DFT results

Crystal	Space group	System	Theory	Remark	Result	experiment
YScInN3	Imm2	-	PBE	-	m_h* (harmonic average over directions) 0.634 m_0; shear modulus (VRH average) 96.06 GPa; aggregate Young's modulus Y (VRH) 241.8 GPa; Hill-averaged Poisson ratio 0.258; longitudinal sound speed in the polycrystalline material 6.940 km s⁻¹	-
Pb4SnTeS4	Cm	-	PBEsol	doubtful: the gap is so narrow that the bands may be inverted	m_h* (harmonic average over directions) 0.099 m_0	-
AlBAsSb (11-20) surface	R3m	film thickness 5.8 Å	revPBE	-	workfunction 4.85 eV	-
Hf2CSn MAX phase	P63/mmc	-	PBE	doubtful	density of states within about 0.4 eV of the Fermi energy 0.314 states/eV per atom	-
BaCa2F6	C2/m	-	HSE06	-	calculated VBM–CBM gap 8.74 eV	-
KNaInAl	I-4m2	-	PET-MAD-S 1.6 (machine-learned potential)	-	excess enthalpy over a mechanical mixture of F-43m Na2InAl and F-43m K2InAl 28.52 meV/atom	-
HfNiSi2 (100) surface	Pmn21	film thickness 3.9 Å	PBE	-	⟨d_NN⟩ 2.411 Å; extent of the slab's atomic coordinates along the surface normal 2.331 Å; shortest interatomic distance 2.301 Å	-
Bi2Te3	R-3m	-	PBE+D3(BJ)	-	lattice parameter a 4.385 Å; c 30.13 Å; mass density 7.952 g/cc; ⟨d_NN⟩ 3.103 Å; avg. interlayer spacing 10.04 Å	a = 4.35, c = 30.3 Å (Sb2Te3 type), density = 7.65 g/cm³ (tellurobismuthite)
ThPb	R-3m	(11-20) surface, 5.2 Å film	PBEsol	-	density of states within about 0.2 eV of the Fermi energy 1.216 states/eV per atom	-
MgZn4SSe4	R3m	-	PET-OMat-S+D3(BJ) (machine-learned potential)	-	C44 19.58 GPa; Hill-averaged Poisson ratio 0.324; longitudinal sound speed in the polycrystalline material 4.498 km s⁻¹; speed of sound (shear waves, polycrystal) 2.297 km s⁻¹; elastic-constant Debye temperature T_D 271.0 K	-
FeSi-type OsSi	-	neutral vacant silicon site, supercell of 32 atoms	PBE	-	average outward breathing displacement of the defect's nearest neighbours -0.017 Å; maximum displacement of a host atom from its unrelaxed position 0.120 Å	-
BaAgBi	P63/mmc	(11-20) surface, 7.4 Å film	PBE	doubtful: it includes the strain energy of another functional's geometry	E_surf 0.59 J m⁻²	-
chalcopyrite CuGaS2	-	neutral vacant copper site, supercell of 32 atoms	PBEsol	-	average outward breathing displacement of the defect's nearest neighbours -0.091 Å; maximum displacement of a host atom from its unrelaxed position 0.093 Å	-
YNiSi3	Cmmm	(100) surface, 7.8 Å film	PET-OMat-S (machine-learned potential)	-	E_surf 1.46 J m⁻²	-
Pb2SSe (11-20) surface	R-3m	film thickness 4.2 Å	PBEsol	-	valence band maximum below the vacuum level 4.83 eV	-
CdZnTe2	R3m	(11-20) surface, 8.8 Å film	PBEsol+D3(BJ)	-	electron affinity χ 3.46 eV	-